{"formula": "tetragonal MgScY", "sg": "I4mm, #107", "xc": "DFT-r2SCAN", "cell volume per atom [Å3/atom]": 26.8}
{"formula": "tetragonal PdPtAgGa", "sg": "I4/mmm, #139", "xc": "SevenNet-l3i5 (machine-learned potential)", "speed of sound (shear waves, polycrystal) [km s⁻¹]": 1.543, "Θ_D (elastic) [K]": 206.8}
{"formula": "monoclinic HgSn2ZnTe4", "sg": "C2/m, #12", "xc": "PET-OMat-S (machine-learned potential)", "remark": "without LO-TO splitting", "top zone-centre optical mode [1/cm]": 126}
{"formula": "Hf4ZnO2S", "sg": "P-6m2", "xc": "vdW-DF2", "calculated VBM–CBM gap [eV]": 0.00}
{"formula": "RbO3", "sg": "P21", "xc": "DFT-PBEsol", "calculated VBM–CBM gap [eV]": 0.00}
{"formula": "cubic TaAlCu4", "sg": "F-43m, #216", "xc": "MACE-MPA-0 (machine-learned potential)", "cell volume per atom [Å3/atom]": 13.0}
{"formula": "tetragonal Mg5SSe4", "sg": "I4/mmm, #139", "xc": "SevenNet-l3i5 (machine-learned potential)", "remark": "without LO-TO splitting", "top zone-centre optical mode [1/cm]": 285}
{"formula": "rhombohedral Mg3ZnS4", "sg": "R-3m, #166", "xc": "r²SCAN+D4", "static dielectric constant ε_0": 21.5}